{"compound": "MnTaLiAs", "space_group": "No. 216", "method": "r²SCAN", "density [g/cm³]": 10.41, "cohesive energy [eV/atom]": 4.02}
{"compound": "SnZnK7Rb", "space_group": "No. 156", "method": "r²SCAN", "density [g/cm³]": 1.41, "energy above competing phases [meV/atom]": 36, "cohesive energy [eV/atom]": 1.21, "states at Fermi level [per eV per atom]": 0.60}
{"compound": "NaIrB", "space_group": "P4/nmm", "method": "r²SCAN", "density [g/cm³]": 8.15, "cohesive energy [eV/atom]": 5.06, "states at Fermi level [per eV per atom]": 0.17}
{"compound": "matlockite PbClF", "experiment": "density 7.05 g/cm³ (tetragonal, 298 K)", "method": "optB86b-vdW", "density [g/cm³]": 7.13, "energy above competing phases [meV/atom]": -40}
{"compound": "CrTlSe2", "space_group": "No. 164", "method": "r2SCAN+rVV10", "density [g/cm³]": 7.39, "energy above competing phases [meV/atom]": -11, "cohesive energy [eV/atom]": 3.60, "states at Fermi level [per eV per atom]": 0.05}
{"compound": "BaMgTe2", "space_group": "R-3m", "method": "r2SCAN+rVV10", "density [g/cm³]": 5.11, "energy above competing phases [meV/atom]": 97, "cohesive energy [eV/atom]": 3.74}
{"compound": "BaCaNI", "space_group": "R-3m", "method": "r2SCAN+rVV10", "density [g/cm³]": 4.99, "energy above competing phases [meV/atom]": 82, "cohesive energy [eV/atom]": 4.00}
{"compound": "Hg3S2C2N2", "space_group": "No. 12", "method": "r2SCAN+D4", "density [g/cm³]": 6.06, "energy above competing phases [meV/atom]": 343}
{"compound": "ZnBa2TeO6", "space_group": "No. 166", "method": "r²SCAN", "density [g/cm³]": 6.63, "energy above competing phases [meV/atom]": -41, "cohesive energy [eV/atom]": 4.69}
{"compound": "ZrSb", "space_group": "No. 194", "method": "r2SCAN+rVV10", "density [g/cm³]": 7.00, "cohesive energy [eV/atom]": 5.19, "states at Fermi level [per eV per atom]": 0.655}
{"compound": "BiPb2Au3", "space_group": "No. 156", "method": "r²SCAN", "density [g/cm³]": 12.82, "cohesive energy [eV/atom]": 3.08, "states at Fermi level [per eV per atom]": 0.37}
{"compound": "KNbB2O6", "space_group": "Pmn21", "method": "r2SCAN+rVV10", "density [g/cm³]": 3.13, "energy above competing phases [meV/atom]": 28, "cohesive energy [eV/atom]": 6.46}
{"compound": "AlLiBr4", "space_group": "No. 82", "method": "r²SCAN", "density [g/cm³]": 3.07, "energy above competing phases [meV/atom]": -46, "cohesive energy [eV/atom]": 3.21}
{"compound": "Na2Ge3P3", "space_group": "No. 12", "method": "r²SCAN", "density [g/cm³]": 3.28, "energy above competing phases [meV/atom]": -21, "cohesive energy [eV/atom]": 3.32}
{"compound": "BiMgSrH", "space_group": "No. 156", "method": "GGA-PBEsol", "density [g/cm³]": 5.66}
{"compound": "KSe", "space_group": "Immm", "method": "r2SCAN+rVV10", "density [g/cm³]": 2.74, "energy above competing phases [meV/atom]": 34, "cohesive energy [eV/atom]": 2.89}
{"compound": "MgMo2O7", "space_group": "P21/c", "method": "r²SCAN", "density [g/cm³]": 3.44, "energy above competing phases [meV/atom]": 6, "cohesive energy [eV/atom]": 5.60}
{"compound": "TiO", "space_group": "No. 189", "experiment": "TiO (cubic, Fm-3m): cohesive energy 6.42 eV per atom (atomization enthalpy at 298 K, thermochemical cycle); TiO (phase not stated): density 4.93 g/cm³", "method": "r²SCAN", "density [g/cm³]": 5.17, "energy above competing phases [meV/atom]": -71, "cohesive energy [eV/atom]": 6.57, "states at Fermi level [per eV per atom]": 0.09}
{"compound": "K2S2O7", "space_group": "No. 12", "experiment": "K2S2O7 (monoclinic, C2/c): density 2.512 g/cm³", "method": "r²SCAN", "density [g/cm³]": 2.30, "energy above competing phases [meV/atom]": 80, "cohesive energy [eV/atom]": 4.23}
{"compound": "LiTiIr2", "space_group": "P4/mmm", "method": "r²SCAN", "density [g/cm³]": 13.56, "energy above competing phases [meV/atom]": 90, "cohesive energy [eV/atom]": 5.75, "states at Fermi level [per eV per atom]": 0.50}
{"compound": "Lu2(CN2)Cl4", "space_group": "C2/m", "method": "r2SCAN+D4", "density [g/cm³]": 3.78}
{"compound": "calcite-type LuBO3", "experiment": "LuBO3 (phase not stated): density 6.9 g/cm³", "method": "r²SCAN", "density [g/cm³]": 6.89, "energy above competing phases [meV/atom]": 13, "cohesive energy [eV/atom]": 7.13}
{"compound": "Sb2SiS3F4", "space_group": "No. 157", "method": "r2SCAN+rVV10", "density [g/cm³]": 3.82, "cohesive energy [eV/atom]": 4.13}
{"compound": "Y2GeI2", "space_group": "No. 166", "method": "r2SCAN+D4", "density [g/cm³]": 5.08, "energy above competing phases [meV/atom]": -58}